First-principles data

At the r2SCAN meta-GGA level, Ti2Pt2AlSb (space group I-42d) shows a max. thickness-shear k² of 0.4 %, a maximum effective transverse piezoelectric coefficient e_31,f of 0.27 C/m² and a highest figure of merit for piezoelectric energy harvesting of 0.35 GPa.
At the r2SCAN+U and HSE06 level, CuFeV4O12 (space group C2) shows a max. thickness-shear k² of 0.8 %, a maximum effective transverse piezoelectric coefficient e_31,f of 0.31 C/m² and a highest figure of merit for piezoelectric energy harvesting of 0.96 GPa.
At the r2SCAN+U and HSE06 level, CaVSi4O11 (space group Pna21) shows a max. thickness-shear k² of 0.3 %, a maximum effective transverse piezoelectric coefficient e_31,f of 0.05 C/m² and a highest figure of merit for piezoelectric energy harvesting of 0.06 GPa.
According to r2SCAN+rVV10 and r2SCAN, ZnSn2Se4 (space group C2) has a max. thickness-shear k² of 4.3 %, a maximum effective transverse piezoelectric coefficient e_31,f of 0.41 C/m² and a highest figure of merit for piezoelectric energy harvesting of 1.5 GPa.
According to r2SCAN meta-GGA, chalcopyrite CaGeN2 has a max. thickness-shear k² of 40.8 %, a maximum effective transverse piezoelectric coefficient e_31,f of 4.24 C/m² and a highest figure of merit for piezoelectric energy harvesting of 96.5 GPa.
At the r2SCAN+rVV10 and r2SCAN level, In2Te2S (space group Imm2) shows a max. thickness-shear k² of 9.7 %, a maximum effective transverse piezoelectric coefficient e_31,f of 0.28 C/m² and a highest figure of merit for piezoelectric energy harvesting of 0.8 GPa.
According to r2SCAN+rVV10 and r2SCAN, CdS (space group P63mc) has a max. thickness-shear k² of 5.4 %, a maximum effective transverse piezoelectric coefficient e_31,f of 0.46 C/m² and a highest figure of merit for piezoelectric energy harvesting of 2.6 GPa.
According to r2SCAN+rVV10 and r2SCAN, KNdSiS4 (space group P21) has a max. thickness-shear k² of 2.7 %, a maximum effective transverse piezoelectric coefficient e_31,f of 0.27 C/m² and a highest figure of merit for piezoelectric energy harvesting of 0.92 GPa.
According to r2SCAN meta-GGA, Ba3Tm4O9 (space group R32) has a max. thickness-shear k² of 0.1 %, a maximum effective transverse piezoelectric coefficient e_31,f of 0.24 C/m² and a highest figure of merit for piezoelectric energy harvesting of 0.32 GPa.
At the r2SCAN+U and HSE06 level, AgCuFe2O4 (space group P-6m2) shows a max. thickness-shear k² of 0.0 %, a maximum effective transverse piezoelectric coefficient e_31,f of 0.00 C/m² and a highest figure of merit for piezoelectric energy harvesting of 0 GPa.
At the r2SCAN meta-GGA level, Li4Al3Si3O12Cl (space group P-43n) shows a max. thickness-shear k² of 2.0 %, a maximum effective transverse piezoelectric coefficient e_31,f of 0.21 C/m² and a highest figure of merit for piezoelectric energy harvesting of 0.94 GPa.
At the r2SCAN meta-GGA level, PtSnTe (space group P213) shows a max. thickness-shear k² of 0.0 %, a maximum effective transverse piezoelectric coefficient e_31,f of 0.11 C/m² and a highest figure of merit for piezoelectric energy harvesting of 0.04 GPa.